First-principles data

a free-standing (111) film of 5 cation layers cut from polar orthorhombic (Pca21) Hf0.5Zr0.5O2 (polar axis c, Hf and Zr in alternate planes, with 3 H2O taken up on each face and 1 × (H⁺ taken off on the positive face and H⁺ added on the negative face) per 45 Å² cell) was studied in r2SCAN+rVV10 (remark: not checked against measurements), where its mean M–(μ_3-O) bond distance on the face with positive bound charge equals 2.14 Å, its average net atomic charge (Bader) of oxygen with 3 cation neighbors at the polarization's positive face equals -1.32 e, its mean M–(μ_4-O) bond distance on the face with positive bound charge equals 2.17 Å, its average net atomic charge (Bader) of oxygen with 4 cation neighbors at the polarization's positive face equals -1.34 e, its ⟨d(M–OH)⟩ for OH bound to 1 cation on the P+ face equals 2.06 Å and its mean Bader charge of OH ligands bound to 1 cation on the face at the positive end of the polarization equals -0.67 e. a freestanding HfO2 thin film with (111) surfaces and 5 cation layers derived from the cubic P-43m structure (at -6% biaxial strain, bare, held to its symmetry) was studied in r2SCAN+rVV10 (remark: not checked against measurements; keeps its phase only while its symmetry is held), where its mean bond length of oxygen with 3 cation neighbours on the negatively polarised face equals 2.14 Å, its mean net atomic charge from Bader analysis for oxygen bonded to 3 cations on the face at the negative end of the polarisation equals -1.33 e, its mean bond length of oxygen with 4 cation neighbours on the negatively polarised face equals 2.20 Å and its mean net atomic charge from Bader analysis for oxygen bonded to 4 cations on the face at the negative end of the polarisation equals -1.33 e.